{"compound": "zincblende gallium antimonide", "space_group": "F4̄3m", "system": "Ga diffusion via vacancies, ion charge: 3, path: the easiest", "method": "r²SCAN+rVV10 on a learned potential's paths", "diffusion energy barrier [eV]": 1.50}
{"compound": "MgZn7Se8", "space_group": "F-43m", "system": "Mg vacancy, in the growth that favours it most", "method": "r²SCAN with HSE06 band edges", "remark": "further charges may be stable", "formation energy (EF = Eg/2) [eV]": 1.13}
{"compound": "brannerite cadmium metavanadate", "system": "Cl_O defect, site 4i at 0.33 0 0.87, in the growth that favours it most", "method": "r²SCAN with HSE06 band edges", "remark": "further charges may be stable", "formation energy at the VBM for charge state +1 [eV]": -1.44, "formation energy at the VBM for charge state 0 [eV]": 0.92}
{"compound": "strontium pyroantimonate weberite", "system": "O diffusion via vacancies, ion charge: -2, path: the easiest", "method": "r²SCAN on a learned potential's paths", "diffusion energy barrier [eV]": 0.66}
{"compound": "CdSeTe₄Zn₄", "space_group": "Imm2", "system": "Va_Se defect", "method": "r²SCAN+rVV10 with HSE06 band edges", "N_unpaired (q = +2)": 0.00, "N_unpaired (q = 0)": 0.00, "N_unpaired (q = -1)": 1, "N_unpaired (q = -2)": 0.00}
{"compound": "InNa₃Se₆Tm₂", "space_group": "C2/m", "system": "Mn_In defect", "method": "r²SCAN+rVV10 with HSE06 band edges", "remark": "4f levels left out", "(1+/0) donor level above the valence band [eV]": 0.56, "(1+/0) donor level below the conduction band [eV]": 1.64}
{"compound": "AgTeTl", "space_group": "Pnma", "system": "Te_Tl defect, in the growth that favours it most", "method": "r²SCAN+rVV10 with HSE06 band edges", "formation energy (EF = Eg/2) [eV]": 0.67}
{"compound": "BeCu₂SiTe₄", "space_group": "I4̄2m", "system": "N_Te defect", "method": "r²SCAN+rVV10 with HSE06 band edges", "(0/1−) acceptor level above the valence band [eV]": 0.04, "(0/1−) acceptor level below the conduction band [eV]": 0.78}
{"compound": "MnNb3O6", "space_group": "C2/m", "method": "r²SCAN+U", "E_hull [meV per atom]": 21, "mass density [g/cm^3]": 6.03}
{"compound": "CaGe4O9", "space_group": "C2", "system": "Ge on Ca's site", "method": "DFT-HSE06", "(2+/0) transition level above the valence band [eV]": 1.87, "(2+/0) transition level below the conduction band [eV]": 3.30}
{"compound": "(110) chalcopyrite zinc silicon arsenide surface", "system": "ZnSiAs₂-terminated, with ZnSiAs₂ beneath", "method": "DFT-r2SCAN", "bulk CBM minus lowest unoccupied surface-state energy [eV]": 0.75, "half the trace of the surface stress tensor (tensile positive) [N/m]": 0.8}
{"compound": "(110) L12 Pt₃Zr surface", "system": "terminated by a half layer of Pt, with ZrPt beneath", "method": "DFT-r2SCAN", "surface energy per unit area [J/m2]": 2.28}